- Ge–Si oxidation by H₂O₂(aq) in SiGe modeled as the GeHF₂-SiH₃ cluster, explicit solvation by 3 extra waters, 1 molar etchant, oxidation in more than one elementary step: PBE0-D3(BJ)/SMD//B3LYP-D4 (remark: this method missed its lab check) complexation free energy at 25 °C (reactant complex minus separated reactants) 22.6 kJ/mol, Gibbs free energy of the first intermediate (bond intact) relative to the separated reactants at 25 °C 45.8 kJ/mol, free-energy change at 25 °C from the separated reactants to the second intermediate (in which the bond is broken and the site left vacant) 37.7 kJ/mol, Gibbs energy of the third transition state relative to the separated reactants (Ge-O forms, O-O breaks and H transfer, 25 °C) 80.2 kJ/mol, ΔG of the product complex vs. separated reactants (25 °C) -415.8 kJ/mol
- the gas-phase reaction MoO2Br2 + HOSiH2OSiH2OH → MoO2(OSiH2OSiH2OH)Br + HBr, second reactant: a molecular model of a pair of neighbouring silanols; surface modeled: silica: ωB97X-D3(BJ) first reactant's reacting Mo–Br bond length 2.38 Å, first-reactant Mayer bond order for the Mo–Br bond that undergoes reaction 1.03, Hirshfeld stockholder charge of the first reactant's molybdenum atom 0.83 e, second reactant's reacting H–O bond length 0.97 Å, Mayer bond order of the reacting H-O bond in the second reactant 0.93
- polar orthorhombic (Pca21) HfO2 with Sr on 6.25% of the cation sites and compensating vacancies on 3.12% of the O sites, stress-free, one quasi-random Hf30Sr2O62 cell, uniform polarization reversal with oxygen crossing the cation planes, through Pbcm: r2SCAN+rVV10 mean anion displacement relative to the cations 0.674 Å, path-averaged effective charge of an anion -2.03 e
- an isolated pair of neutral Cu and Ge atoms, lowest electronic state found, spin-unrestricted: scalar-relativistic r2SCAN total spin squared ⟨S²⟩ at an interatomic distance of 2 Å 0.76
- PH₃ on the 2×1 reconstructed Si(100) surface terminated by one Cl per dimer atom, intact molecule, surface coverage 0.85 nm^-2: r2SCAN+rVV10 (remark: not checked against measurements) E_ads (negative for stable adsorption) -0.15 eV
- β-Si3N4 (P63/m), interstitial Ti, charge 0, spin 1, about Ci symmetry, nucleus: Si with 4 N at 1.73 to 1.74 Å, 3.47 Å from the atom with the most spin, mean of 2 alike, the higher in isotropic coupling's size of 2 such: PBEsol on HSE06 geometries (remark: this charge is never the stable one) Voronoi spin population of the atom 0.011 electrons
- Cu (Fm-3m), F-F pair (F on Cu's site), 108-site supercell, 2.53 Å apart, on lattice sites 3.57 Å apart, sharing 4 host neighbours: DFT (r2SCAN) relaxation volume difference ΔΩ_rel (pair minus sum of isolated defects) 0.4 Å^3, largest shift in position of any host atom 0.09 Å, Bader charge on F -0.76 e, d_min(F-Cu) 2.21 Å, distance of the fluorine atom from its nominal lattice position 0.53 Å
- a single Cu adatom at a close-packed step of Mo(110): transition-state theory on PBEsol with r2SCAN+rVV10's prefactor (remark: the same calculation in r2SCAN+rVV10 missed its lab check on barriers) single-path rate of adatom descent at the step via the hopping mechanism at 25 °C 400 s⁻¹, single-path rate of adatom descent at the step via the hopping mechanism at 100 °C 33000 s⁻¹, single-path rate of adatom descent at the step via the hopping mechanism at 250 °C 5e+06 s⁻¹, single-path rate of adatom descent at the step via the hopping mechanism at 400 °C 8e+07 s⁻¹
- a-SiCN:H (39 at.% H, Si₃₆N₂₂C₂₈H₅₄), reaction Si-H + H2S → Si-SH + H2 of one molecule with one Si-H bond, at one 1.5 Å bond picked for a low transition state, with the attacked Si bonded to 2 H, 1 N and 1 C, and the leaving H to 1 Si, in the product: r2SCAN+rVV10 (remark: the glass is a bond-switching model) net charge on the attacked Si by Bader partitioning 2.78 e, Bader charge q of the S from the incoming molecule -0.71 e
- ordered Hf₀.₅Zr₀.₅O₂ (Pc, no. 7), Mg_Hf center, total spin moment of 1 μB in the -1 charge state and 0 μB in the -2 charge state: HISS (remark: one charge is never the lowest (negative U); such barriers missed their lab check, and real ones can be far lower) classical electron-capture energy barrier from the crossing of the configuration-coordinate curves, initial charge -1 2.01 eV, Marcus-theory energy barrier to electron capture, initial charge -1 1.74 eV
- rutile TiO₂ with 2 Ti replaced by Sc and 1 oxygen vacancy in a supercell of 8 formula units, most energetically favorable configuration examined, (101) film epitaxially constrained to the RuO₂ lattice, symmetry P1: r2SCAN+rVV10 (remark: not checked against measurements) effective CN of Sc atoms 6, maximum deviation of scandium from its ideal crystallographic position 0.09 Å, maximum deviation of oxygen from its ideal crystallographic position 0.21 Å
- amorphous InGaZnO4, O atom (bonded to 1 In, 1 Ga and 2 Zn; 3.18 Å from the defect) at interstitial H (charge +1; as a hydroxyl; nearest metals Zn at 2.3 Å, Zn at 2.3 Å, Zn at 2.5 Å, In at 2.6 Å and Ga at 2.9 Å): DFT (r2SCAN) (remark: not checked against measurements; a learned potential made the glass; without the cell's charged background, about 0.2 eV higher per unit of positive charge; with the core hole its sign may differ) initial-state oxygen 1s core-electron binding energy minus its mean value in the film without defects 0.73 eV, initial-state oxygen 1s core-electron binding energy minus that of the same atom without the defect 0.15 eV
- pristine W(110), C atom (in C8H10O2Ru; bonded to O and Ru, and to 3 W of the surface; C-O 1.31 Å, C-Ru 2.03 Å, C-surface W 2.19 to 2.33 Å) of reacted tricarbonyl(2,3-dimethylbutadiene)ruthenium (split into C8H10O2Ru (on W) and CO (on W)), adsorbed at an areal density of 0.88/nm²: r2SCAN ΔSCF on r2SCAN+rVV10 geometries (remark: its lab check passed, but had no case like this; other products may be lower) C 1s BE (vs. E_F, one-point calibration to experiment) 284.84 eV
- alpha-beryllia, P_O center, in the q = -1 charge state: DFT-PBEsol d(P–Be) for the 3 closest Be atoms 1.90 Å, stretching force constant between phosphorus and each of its 3 nearest beryllium atoms 15.5 eV/Å², P–Be distance (4th nearest Be atom) 1.93 Å, k_stretch(P–Be) for the 4th nearest Be 13.0 eV/Å²
- elementary step Si₃H₈* → SiH₃SiH₂SiH₂* + H* over the silicon-terminated (021) facet of C49-phase TiSi₂ (axis convention a < c < b): harmonic transition-state theory on RPBE//rev-vdW-DF2 (remark: the barrier may be too low, as DFT didn't follow the whole path) log10 of the reverse rate constant in s⁻¹ at 300 °C, per site at unit coverages 5.8, log10 of the probability of reaction per surface impingement from the gas at 300 °C -9.1
- α-quartz SiO₂(0001) slab at a geminal hydroxyl coverage of 9.7 OH/nm², etch step (*O)2SiCl2 + Cl2(g) → (*O)SiCl3 + *OCl (Cl2 breaking the Si-O back bond), simulation box with 1.44 nm² in-plane area: r2SCAN+rVV10 ZPE correction to E_a (adsorbed state → TS) -0.01 eV, vibrational zero-point correction to the saddle-point energy relative to the infinitely separated reactants 0.01 eV, vibrational zero-point correction to ΔE_ads of the unreacted molecule 0.02 eV, ZPE correction to ΔE_rxn (product relative to separated reactants) 0.01 eV
- SiH₃CH₂CHCH₂* → SiH₂CH₂CHCH₂* + H* on Ni/Si-terminated NiSi(111): RPBE//rev-vdW-DF2 (remark: not checked against measurements) reaction energy for separately adsorbed reactants and products -0.80 eV
- cubic gallium(III) arsenide, nearest-neighbor O_As–Si_As pair, charge 0, atom: Si with 4 Ga at 2.34 to 2.40 Å, part of the defect: r2SCAN ΔSCF (remark: such values missed their lab check; one k-point can split like atoms by about 0.3 eV; the frozen core may make Si's shifts 10 to 20% too large) Si 2p BE shift referenced to the silicon-on-gallium defect with charge +1 -2.61 eV, initial-state component of the Si 2p XPS chemical shift, referenced to silicon substituting for gallium in the +1 charge state -2.55 eV, final-state relaxation contribution to the Si 2p BE shift (reference: Si on the Ga sublattice at charge +1) -0.06 eV
- t-ZrO₂:Ba (P42/nmc) with 3.12% Ba on the cation sublattice and 1.56% charge-compensating V_O on the O sublattice, film constrained in plane to the (001) net of the polar phase, biaxially strained by +1%, own lowest-energy orientation, alloy modeled by one Zr₃₁BaO₆₃ SQS: DFT-PBEsol (remark: not checked against measurements; the tetragonal cell is distorted, and is tetragonal only on average) tr(ε_∞)/3 5.40
- HF adsorbed on the hydroxylated anatase TiO₂ (001) surface (4.7 terminal OH nm⁻²), intact molecule, surface coverage 0.78 nm^-2: HSE06-D3//r2SCAN+rVV10 (remark: not checked against measurements; the real surface's reconstruction is left out; at best metastable, as a reacted form is lower in r2SCAN+rVV10) E_ads (negative for stable adsorption) -0.67 eV
- zinc-blende Ge₀.₅Si₀.₅ (F4̄3m, no. 216), Nb_Si center, ordered structure, charge state -1, 2 unpaired electrons, free-carrier scattering neglected, defect concentration 1 × 10²⁰ cm⁻³: r2SCAN + T-matrix and Boltzmann transport (remark: this method missed its lab check on dopants that give free carriers; leaves out scattering by the defect's spin or reorientation; the real, disordered material conducts heat much less well) relative reduction in κ_ph (300 K) 67 %, 300 K thermal resistivity rise due to defects 16 m K/kW
- the aqueous equilibrium [Ru(H2O)6]²⁺ + C2H7NO ⇌ [Ru(C2H7NO)(H2O)4]²⁺ + 2 H2O, ligand, in any protonation state: ethanolamine: LC-ωPBE-D3(BJ)/SMD//B3LYP-D4 with no outer waters (remark: the same calculation in ωB97M-V/SMD missed its lab check; the method's mean absolute error on like measurements is 8.8 log units) log10 of the stability constant at 25 °C 13.9
- Co(tmeda)Cl2 adsorbed on Si-terminated CoSi2(111), tmeda: tetramethylethylenediamine: rev-vdW-DF2 (remark: some starts fell apart, so it may be short-lived) maximum Co-Cl bond length within the adsorbate 2.38 Å
- the reaction RuCp2(g) → Ru(s) + 5 C2H2(g): CCSD(T) with measured sublimation enthalpies ΔH(298 K) of reaction 9.60 eV
- amorphous In-Zn oxide (In:Zn = 1:1), In atom (bonded to 5 O; 3.76 Å from the defect) at an O vacancy (charge +2; the missing O was bonded to 4 In; nearest metals In at 2.1 Å, In at 2.3 Å, In at 2.3 Å, In at 2.6 Å and Zn at 3.0 Å): DFT (r2SCAN) (remark: such values missed their lab check, which had only other elements; a learned potential made the glass) C_Q (e²qQ/h) of ¹¹⁵In -194 MHz, asymmetry η_Q of the quadrupole coupling tensor 0.76
- F (interstitial) at the (110) NiAl // (0001) Ru coincidence interface, solute coverage 1 atom per 0.93 nm², 8:15 coincidence cell, 30° rotation, Ru strained -0.2% and -2.2%: DFT-PBEsol (remark: the same calculation in r2SCAN missed its lab check; an idealized interface, with no sites tried inside the Ru; the conductor would break within itself first) change in ideal work of separation per segregant atom, Rice-Wang thermodynamic model, segregant on the Ru fracture surface (negative if embrittling) -2.36 eV
- sapphire (aluminium oxide), Be_Al center, charge state +3, off-center Be, phonon-carrier scattering neglected, directionally averaged: PBEsol (partly with r2SCAN force constants) + T-matrix and Boltzmann transport (remark: the same calculation in r2SCAN missed its lab check on dopants that give free carriers; the defect's scattering is probably a little low) lattice thermal conductivity at room temperature for a defect concentration of 1 × 10¹⁷ cm⁻³ 36.4 W/m-K, phonon thermal conductivity at room temperature and a defect density of 1 × 10¹⁸ cm⁻³ 36.3 W/m-K, phonon contribution to the thermal conductivity at room temperature with 1 × 10¹⁹ defects per cm³ 34.9 W/m-K, κ_L at room temperature with 1 × 10²⁰ defects/cm³ 26.8 W/m-K, lattice thermal conductivity at room temperature for a defect concentration of 1 × 10²¹ cm⁻³ 12.9 W/m-K
- A-lanthanum(III) oxide, nearest-neighbor Si_La–Oᵢ pair, most stable geometry for each charge state: DFT (r2SCAN) (remark: the supercell may bias an open shell's anisotropy; not checked against measurements) minimum principal component of the elastic dipole tensor, charge state +2, Fermi level at the valence band maximum (positive for expansion) -7.9 eV, intermediate principal value of the elastic dipole tensor (positive = expansive) for charge state +2, Fermi level at the VBM -3.3 eV, P_max(q = +2, E_F = E_VBM), largest eigenvalue of the elastic dipole tensor (positive = expansion) 12.7 eV
- gas-phase reaction SiH3N(CH3)2 → SiHN(CH3)2 + H2: ωB97M-V//PBE0-D3(BJ) (remark: this method missed its lab check on main-group barriers) Eyring activation enthalpy at 298 K (single step) 253.9 kJ/mol
- bare Co(0001) as against amorphous SiO₂ with 4.1 × 10¹⁴ OH/cm², initial uptake of HfCl4 after the inhibitor ethanol (100 Pa; a layer with a one-molecule gap in each cell wherever it stays), under 10 Pa of precursor: transition-state theory on r2SCAN+rVV10 (no better than guessing on published processes) (remark: this method missed its lab check on sticking probabilities; first steps on ideal surfaces, not a film's selectivity; one patch of a glass that a learned potential made; the limits are for a further step that takes 1 s or no time; the slab has a lower form; this approach missed its lab check on selectivity; uptake on Co(0001) is rough) lower limit of log_10[R_uptake(Co(0001))/R_uptake(SiO₂)] at 150 °C -5.0, lower limit of log_10[R_uptake(Co(0001))/R_uptake(SiO₂)] at 350 °C -4.8, upper bound for the uptake rate on Co(0001) relative to that on SiO₂, as log10, at 150 °C -3.8, upper bound for the uptake rate on Co(0001) relative to that on SiO₂, as log10, at 350 °C -3.5
- amorphous In-Ga-Zn oxide (In:Ga:Zn = 1:3:6), O atom (bonded to 1 In, 1 Ga and 2 Zn; 2.95 Å from the defect) at an O vacancy holding one H (charge +1; as H on metal; the missing O was bonded to 1 In, 1 Ga and 1 Zn; nearest metals Ga at 2.0 Å, Zn at 2.3 Å, In at 2.7 Å, Zn at 3.3 Å and Zn at 3.5 Å): LAK on r2SCAN geometries (remark: such values missed their lab check; a learned potential made the glass; includes a lasting rearrangement of the glass; the sign means little, as η is near 1) electric quadrupole coupling constant C_Q of the O-17 nucleus -3.96 MHz
- polar orthorhombic (Pca21) ZrO2 with Ca on 3.12% of the cation sites and compensating vacancies on 1.56% of the O sites, (001) film at -1% biaxial strain, one quasi-random Zr31CaO63 cell, lowest unconstrained path found for polarization reversal in 32 formula units: DFT-PBEsol (remark: not checked against measurements) polarisation switching barrier 26.0 meV per formula unit